First-principles data

SCAN run on RuAl2 (I4/mmm), -1.5% biaxial strain in the (100) plane finished: strain energy = 6.857 meV per atom, avg. in-plane stress (+ = tension) = -5.646 GPa
PBEsol run on Cu2InGa4 (C2/m), +3% biaxial strain in the (100) plane, other dimensions held (remark: doubtful) finished: strain energy = 13.25 meV per atom
PET-MAD-S 1.6 (machine-learned potential) run on TiNbZn4 (F-43m), -4.5% biaxial strain in the (001) plane finished: strain energy = 55.89 meV per atom, avg. in-plane stress (+ = tension) = -14.69 GPa
SCAN+rVV10 run on zirconium pentatelluride (ZrTe5) (Cmcm), +1.5% uniaxial strain along [001], other dimensions held finished: strain energy = 1.677 meV per atom, uniaxial stress (tension positive) = 0.983 GPa
r²SCAN+rVV10 run on W2TiMoS8 (P3m1), -1.6% biaxial strain in the (0001) plane finished: strain energy = 8.718 meV per atom, avg. in-plane stress (+ = tension) = -4.730 GPa
r²SCAN run on TiSi2O6 (C2), +3.6% shear strain between [001] and [010] finished: strain energy = 1.323 meV per atom, shear stress τ = 0.841 GPa
PBEsol run on Ga4SiC4 (P6_3mc), +1.5% biaxial strain in the (0001) plane (remark: doubtful: two programs disagree under PBEsol) finished: strain energy = 7.079 meV per atom
PBEsol run on CoAl2SO8 (Cmmm), +1.6% biaxial strain in the (001) plane, other dimensions held (remark: doubtful: two programs disagree under PBEsol) finished: strain energy = 5.751 meV per atom